First-principles data

When orthorhombic Na2Pd3O4 (No. 71) (uniaxial [001] strain of -2%) is calculated with r2SCAN, the cell volume per atom is 12.0 Å³/atom. When rhombohedral BaMgCu2 (No. 166) is calculated with LDA, the electronic DOS in a window of about ±0.2 eV centered on the Fermi energy is 0.562 states/eV per atom and the mean Fermi speed is 5.120 10⁵ m/s. When TaW2Cr (Imm2) is calculated with optPBE-vdW, the cell volume per atom is 15.6 Å³/atom. We ran LDA on rhombohedral YAgOSe (No. 166) and found that its me* is 0.31 m₀.